First-principles data

Within r2SCAN+rVV10, rhombohedral Cr15Ta16O84(SeO4) (space group R3m) is found to have an average volume per atom of 14.0 Å³ per atom.
Na5H7Se4O18 (space group P-1) was studied in DD-RSH-CAM with spin-orbit coupling, where its theoretical smallest vertical gap relative to the band gap E_g, both from DD-RSH-CAM equals 0.00 eV.
The neutral In vacancy (V_In) in orthorhombic La2InN (space group Cmcm) was studied in DFT-r2SCAN, where its net moment change per monovacancy (ΔM_vac) equals 0.00 μB.
Within DFT (LDA), hexagonal Ti10Ge3As3 (space group P-62m) is found to have an average volume per atom of 15.1 Å³ per atom.
The (131) surface plane of orthorhombic MnFeB3 (space group Cmcm) was studied in RPBE, where its hydrogen adsorption energy calculated with the RPBE functional equals -0.40 eV, its ΔE_ads(OH) at the RPBE level equals -0.52 eV and its relative adsorption energy E_ad(H) − E_ad(OH) at the RPBE level equals 0.13 eV.
Within DFT-r2SCAN, PtAg8 (space group I4/mmm) is found to have a mass density of 11.51 g cm⁻³, a decomposition energy (negative if stable) of 9 meV per atom, an atomisation energy per atom of 3.20 eV per atom and an electronic density of states at the Fermi level N(E_F) of 0.25 per eV per atom.
Within DFT-r2SCAN, the (001) surface plane of tetragonal BaFe2Si2 (space group I4/mmm) is found to have an energy of hydrogen adsorption with the regularized-restored SCAN (r²SCAN) functional of -0.41 eV, an energy of nitrogen adsorption with the regularized-restored SCAN (r²SCAN) functional of -0.49 eV and an E_ads(H) − E_ads(N) (r2SCAN) of 0.08 eV.
Within r2SCAN+rVV10, tetragonal ordered Hf2In2.5Al0.5 (space group P4/m) is found to have a modulus of rigidity (G) of 63 GPa and a Young's modulus of 158 GPa.
Within RPBE, tetragonal HgPb3 (space group P4/mmm) (remark: relaxed again to a volume 8% larger than its try's) is found to have a nitrogen adsorption energy calculated with the RPBE functional of 2.26 eV.
The (0001) surface plane of hexagonal Zr5Al3N (space group P63/mcm) (slab: large) was studied in DFT-r2SCAN, where its energy of fluorine adsorption with the regularized-restored SCAN (r²SCAN) functional equals -3.238 eV.
orthorhombic In24TaV7O56 (space group Fmm2) was studied in DFT-r2SCAN, where its mass density equals 6.55 g cm⁻³, its decomposition energy (negative if stable) equals 72 meV per atom and its atomisation energy per atom equals 4.96 eV per atom.
Within r2SCAN+rVV10, 2H-GdI2 (remark: the magnetic order is undecided) is found to have a site magnetic moment (max.) of 7.41 μB, a magnetization of 0.00 T and an energetic preference for ferromagnetism over the lowest-lying alternative ordering of 0.0 meV per magnetic atom. Experimentally, it has a saturation moment per atom of 2.44 μB (bulk).